rMS-RPBEl predicts that the Zr3Se (110) surface [I-4] (7.8 Å thick) has a workfunction of 3.03 eV.

HISS predicts that a nanosheet of WTaO4 [Cm] (1-layer-thick film) (remark: doubtful) has a workfunction of 7.82 eV.

r2SCAN+rVV10 predicts that the (11-20) surface of MgLaNi2P2 [P-3m1] (4.0 Å film) has a workfunction of 3.52 eV.

DFT (PBEsol) predicts that the Ni4S (001) surface [P-421c] (7.5 Å thick) has a workfunction of 4.57 eV.

DFT-LDA predicts that the (10-10) surface of TiPd7Cu4 [P-3m1] (3.7 Å film) has a workfunction of 5.00 eV.

r2SCAN meta-GGA predicts that a (001) film of CrAl12 (about 8 Å thick) (remark: doubtful) has a workfunction of 4.04 eV.

HSE12 gives the (11-20) surface of MgGa [P-6m2] (6.3 Å film) a workfunction of 3.46 eV.

DFT (PBEsol) predicts that the AlIn3P4 (11-20) surface [R-3m] (3.8 Å thick) has a workfunction of 4.66 eV.

HSE03 gives the In3TiZr4 (100) surface [I4/mmm] (6.5 Å thick) a workfunction of 3.80 eV.

r2SCAN meta-GGA gives the BiNi (100) surface [Cmcm] (5.5 Å thick) a workfunction of 4.17 eV.

r2SCAN meta-GGA gives the SnInZn2Ba (100) surface [P4/nmm] (4.6 Å thick) a workfunction of 3.47 eV.

HSE06 hybrid DFT predicts that the CuAg9 (110) surface [P4/mmm] (8.1 Å thick) has a workfunction of 4.04 eV.

r2SCAN meta-GGA gives the Au6SrSi (10-10) surface [R-3m] (9.7 Å thick) a workfunction of 4.23 eV.

r2SCAN meta-GGA predicts that the (11-20) surface of NiCo2Ge2 [P-6m2] (5.8 Å film) (remark: not the ground state) has a workfunction of 4.85 eV.

HISS predicts that the Cu4ScLa (10-10) surface [P6/mmm] (7.3 Å thick) has a workfunction of 3.75 eV.

HSE06 hybrid DFT gives a (001) thin film of Sn7Au2Ni4 (thickness: approx. 8 Å, indexing: ordered cell) a workfunction of 4.79 eV.

DFT (PBEsol) gives the (10-10) surface of PrAgPb [P63mc] (8.4 Å film) (remark: not the ground state) a workfunction of 4.40 eV.

r2SCAN+SOC predicts that the ZnAuPdMg (110) surface [F-43m] (6.6 Å thick) has a workfunction of 4.37 eV.

r2SCAN meta-GGA gives the (100) surface of SrRuGe3 [I4mm] (8.9 Å film) a workfunction of 3.73 eV.

SOGGA gives the Au2Nb (001) surface [Cmcm] (9.6 Å thick) (remark: doubtful: the cells may differ in a second way, such as a distortion that only some of them made, so their differences needn't come from the stated change) a workfunction of 4.89 eV.

vdW-DF3-opt1 predicts that the (010) surface of Ti2Mo3Si3 [Ibam] (9.7 Å film) has a workfunction of 4.72 eV.

DFT-LDA predicts that a (110) thin film of GaN (thickness ≈ 8 Å) (remark: doubtful) has a workfunction of 4.90 eV.

HISS gives the PdSr2 (100) surface [I4/mcm] (11.1 Å thick) a workfunction of 2.36 eV.

DFT (PBEsol) gives the GdB2 (11-20) surface [P6/mmm] (8.2 Å thick) a workfunction of 2.89 eV.